diamond cubic Si (Fd-3m, No. 227), Tc_Si, total spin moment of 1 μB in the 0 charge state and 0 μB in the -1 charge state by DD-r2SCAN (remark: such values missed their lab check) => vertical PL energy, conduction band electron captured by the defect at q = 0 0.64 eV, vertical excitation energy from the defect level to the CBM, initial charge state -1 0.77 eV, vertical optical emission energy, defect to valence band, charge -1 before capture 0.37 eV, Franck-Condon photoionization energy for hole release from charge 0 0.50 eV
beta-Ga2O3 (C2/m, No. 12), S_O–Li_Ga, charge: -1 e, spin: 1/2, sites: Ga (CN 4, avg. Ga–O 1.84 Å) and O (CN 3, avg. O–Ga 1.91 Å), point group: ~Cs by r2SCAN on HSE06 geometries (remark: this charge is never the stable one) => total gallium spin population -0.01 electrons, total lithium spin population 0.01 electrons, total oxygen spin population 0.30 electrons, total sulfur spin population 0.70 electrons
HfO2 (Pca21), N on O's site next to interstitial H, charge -1, spin 1/2, on the O site with 3 Hf at a mean 2.10 Å, about C1 symmetry, nucleus: O with 1 H at 2.00 Å and 4 Hf at 2.12 to 2.24 Å, 2.21 Å from the atom with the most spin by DD-PBE0 on HSE06 geometries (remark: this charge is never the stable one; the electron may be partly the host's own; the sign means little, as η is near 1) => ¹⁷O quadrupolar coupling constant C_Q 1.08 MHz
In cluster with 5 atoms on Ir(111), unreacted with the surface by RPBE (remark: the same calculation in r2SCAN+rVV10 missed its lab check) => heaped or upright minus flat-lying energy difference 0.70 eV